First-principles data

1. HgPt4Gd (F-43m, No. 216): r2SCAN theoretical density 17.26 g/cc, formation energy ΔEcp relative to the most competing phases -86 meV per atom, cohesive energy of the solid 5.35 eV atom⁻¹, D(EF) 0.31 per eV per atom
2. BaHfSe3 (Pnma): r2SCAN+rVV10 theoretical density 6.79 g/cc, formation energy ΔEcp relative to the most competing phases -50 meV per atom, cohesive energy of the solid 5.35 eV atom⁻¹
3. SnP3 (R-3m): PBE theoretical density 4.06 g/cc, formation energy ΔEcp relative to the most competing phases -13 meV per atom, cohesive energy of the solid 3.44 eV atom⁻¹, D(EF) 0.23 per eV per atom [experiment: density 4.1 g/cm³ (273 K)]
4. LiNpF6 (Fm-3m): r2SCAN theoretical density 4.37 g/cc, formation energy ΔEcp relative to the most competing phases -4 meV per atom, cohesive energy of the solid 4.90 eV atom⁻¹
5. AuPtTi6N2 (Fm-3m, No. 225): r2SCAN theoretical density 8.55 g/cc, formation energy ΔEcp relative to the most competing phases 2 meV per atom, cohesive energy of the solid 5.92 eV atom⁻¹, D(EF) 0.78 per eV per atom
6. CaCoSi (P4/nmm): r2SCAN+rVV10 theoretical density 3.75 g/cc, formation energy ΔEcp relative to the most competing phases 19 meV per atom, cohesive energy of the solid 4.48 eV atom⁻¹, D(EF) 0.48 per eV per atom
7. MgV2O6 (I4122): r2SCAN theoretical density 1.14 g/cc, formation energy ΔEcp relative to the most competing phases 126 meV per atom, cohesive energy of the solid 5.66 eV atom⁻¹
8. CrMn2SbO6 (R3, No. 146): PBE theoretical density 5.47 g/cc, formation energy ΔEcp relative to the most competing phases 120 meV per atom, cohesive energy of the solid 4.85 eV atom⁻¹